Computed values

| Formula | Symmetry | System | Theory | Remark | Result |
|---|---|---|---|---|---|
| Sc4RhInGa2 | R-3m | - | r2SCAN+rVV10+SOC | - | DOS within ~0.2 eV of EF 0.449 states/eV per atom |
| ordered Sn0.4Si0.2Ge0.4 | C2/m | - | r2SCAN+rVV10 | - | DOS within ~0.2 eV of EF 0.474 states/eV per atom |
| ScZrCoSi2 | C2/m | neutral cobalt-on-zirconium antisite, calculated in a cell of 30 atoms | HISS | - | DOS within ~0.4 eV of EF 0.295 states/eV per atom; spin polarization P close to the Fermi level 11.41 %; total magnetization of the cell 8.421 μ_B; largest on-site spin moment 2.003 μ_B |
| Hf3TiS2Se6 | C2 | - | HSEsol | - | calculated minimum direct energy gap 0.879 eV |
| PtNiCu2 | I4/mmm | neutral Cu vacancy, 32-atom cell | PBEsol | doubtful: the cells may be in different spin or electronic states, so their differences needn't come from the stated change | DOS within ~0.4 eV of EF 1.382 states/eV per atom |
| NiTa2F12 | P-1 | two-dimensional (2D) nanosheet, 1 ML | HSE03 | - | largest on-site spin moment 1.809 μ_B |
| (100)-oriented Au2AgIn surface | I-4m2 | t_film = 4.1 Å | HSEsol+SOC | doubtful | DOS within ~0.2 eV of EF 0.198 states/eV per atom |
| AgCuAl4 | P3m1 | neutral aluminum-on-copper antisite, calculated in a cell of 24 atoms | HSE06 | - | DOS within ~0.4 eV of EF 0.246 states/eV per atom |